Simulation summary

compound; symmetry; functional; remark; ΔE_mix vs. C2/m Y2Si2O7 and C2/m La2Si2O7 [meV atom⁻¹]
YLaSi2O7; C2; GGA-PBEsol; doubtful: the cell and its end members may not have kept one structure; -2.593